Calculated properties

crystal  space group  method  average volume per atom [Å³ per atom]
K$_{2}$TiTaS$_{4}$  P6$_{3}$/mmc  r²SCAN  20.3
Sn$_{3}$GeS$_{4}$  R3  r²SCAN+rVV10  25.6
MnFe$_{4}$B$_{2}$P  I4/mcm  r²SCAN  9.8
V$_{2}$CuSn  P4mm  r²SCAN  15.3